Within DFT-r2SCAN, the Al_In defect in In₃Se₄ in P-43m (8.33% Al) (remark: doubtful) is found to have a density of states N(E) averaged over approximately EF ± 0.4 eV of 0.331 states/eV per atom.

Within DFT-r2SCAN, the (001) Ra₂PdO₃ surface in Immm (13.5 Å film) is found to have an E_surf of 0.43 J/m².

The Fe_Cu defect in L12 PdCu₃ (1 in 24) was studied in PET-OMat-S (machine-learned potential), where its ΔE_sub equals 0.46 eV.

Within DFT-r2SCAN, the Ga_Si defect (site 4 of 4) in Si₇C₂Ge₅ in C2 (1 in 21) is found to have a ΔE_sub of 0.38 eV.

The neutral V_Ru defect in Sc₃Ru₃Ge₂Si in P-62m (27-atom cell) was studied in DFT-r2SCAN, where its density of states N(E) averaged over approximately EF ± 0.4 eV equals 0.362 states/eV per atom.

The neutral V_Al defect (site 2 of 5) in Mo₂CoAl₉ in P1 (36-atom cell, from the pure elements) was studied in DFT-r2SCAN, where its formation energy equals 1.93 eV.

ScZnIn in P-62m was studied in DFT-PBEsol (remark: without LO-TO splitting), where its highest Γ-point phonon frequency equals 218 1/cm.

Zr₆GaBi₂ in P-62m was studied in PET-OMat-S (machine-learned potential), where its heat of formation equals -0.41 eV atom⁻¹.

Within DFT-r2SCAN, the (11-20) CuTiGe surface in P6₃mc (4.1 Å film) is found to have an E_surf of 1.56 J/m².

ZnGa₂S₂Te₂ in P1 was studied in DFT-PBEsol, where its heat of formation equals -0.52 eV atom⁻¹.

Within DFT (LDA), the Ca_Mg defect (10-fold site) in Mg₅YPt in Cmcm (1 in 30) is found to have a density of states N(E) averaged over approximately EF ± 0.4 eV of 0.500 states/eV per atom.

The neutral V_Al defect (site 4 of 4) in Ga₂Al₄N₃P₃ in Cm (48-atom cell) was studied in PBEsol+D3(BJ), where its theoretical largest gap near EF equals 0.572 eV and its theoretical highest occupied to lowest unoccupied eigenvalue gap equals 0.000 eV.

Within DFT (LDA), the (100) SrPdP surface in I4₁md (8.4 Å film) (remark: doubtful: it includes the strain energy of another functional's geometry) is found to have an E_surf of 1.30 J/m².

the (100) Hf₂N₂Se surface in Immm (7.1 Å film) was studied in DFT-HSE06, where its ionization potential equals 4.49 eV.

Within rev-vdW-DF2, VW₂B₂ in P4/mbm is found to have a density of states N(E) averaged over approximately EF ± 0.4 eV of 0.453 states/eV per atom.

Within HSEsol+SOC, the (010) TiIn₂ surface in Cmmm (13.1 Å film) is found to have a density of states N(E) averaged over approximately EF ± 0.2 eV of 0.351 states/eV per atom.

ScTe (scandium monotelluride) in P6₃/mmc was studied in optB88-vdW, where its density of states N(E) averaged over approximately EF ± 0.4 eV equals 0.723 states/eV per atom.

Within DFT-PBEsol, V2CuNi5 in Cmmm (remark: doubtful: it relaxed to a cell whose proportions differ from the given one's by over 8%) is found to have a volume per atom of 10.9 Å3/atom.

the (010) CsThS₂F surface in P2₁/m (4.2 Å film) was studied in HSE12, where its ionization potential equals 5.66 eV.

The B_S defect (next to 1 Ca and 3 Mo) in Chevrel phase CaMo₆S₈ (1 in 16) was studied in PET-OMAD-S (machine-learned potential), where its ΔE_sub equals 4.37 eV.

the (100) Pd₃Au₂AgSn₆ surface in C2/m (6.6 Å film) was studied in PET-OMat-S (machine-learned potential), where its E_surf equals 0.68 J/m².

The Pb_Zr defect (site 2 of 2) in Zr₃SiO in Cmcm (5.56% Pb) was studied in HISS, where its density of states N(E) averaged over approximately EF ± 0.4 eV equals 0.314 states/eV per atom.

Ca₄YSe₅ in I4/m was studied in DFT-r2SCAN, where its cell length a equals 9.305 Å and its c-axis lattice parameter equals 5.873 Å.

Within optB88-vdW, Pd₃Se in Cmcm is found to have a density of states N(E) averaged over approximately EF ± 0.2 eV of 0.398 states/eV per atom.

Within DFT-PBEsol, Sn₈Bi₂As₃P in Pm is found to have a heat of formation of -0.03 eV atom⁻¹.

TiSnS₄ in P2₁/c was studied in DFT-HSE06 (remark: doubtful: it includes the strain energy of another functional's geometry), where its heat of formation equals -0.65 eV atom⁻¹.

The neutral V_Mn defect in MnIr₄Ga₃ in I4/mmm (32-atom cell, from the pure elements) was studied in DFT-PBEsol (remark: doubtful), where its formation energy equals 1.11 eV.

SrB2C2 in P4/mbm was studied in r2SCAN+D3(BJ)-ATM+SOC (remark: doubtful: it includes the strain energy of another functional's geometry), where its heat of formation equals -0.41 eV atom⁻¹.

The Cr_Pd defect in PdSnF₆ in P-31c (1 in 6) was studied in DFT-PBEsol, where its density of states N(E) averaged over approximately EF ± 0.4 eV equals 0.188 states/eV per atom, its spin polarization ratio near the Fermi energy equals -99.63 % and its largest on-site spin moment equals 2.534 μB.

Within DFT-r2SCAN, the neutral Mg_Se defect (site 2 of 2) in MgZn₅Se₂Te₄ in P3m1 (36-atom cell, from the pure elements) is found to have a formation energy of 4.61 eV.

A neutral Zr vacancy (site 1 of 3) in Zr5Ge3 in Fmmm (32-atom cell) was studied in DFT-r2SCAN, where its density of states N(E) averaged over approximately EF ± 0.4 eV equals 0.806 states/eV per atom.

Within DFT-PBEsol, the (11-20) HgZnSSe surface in R3m (4.0 Å film) is found to have a CBM depth below vacuum of 3.94 eV.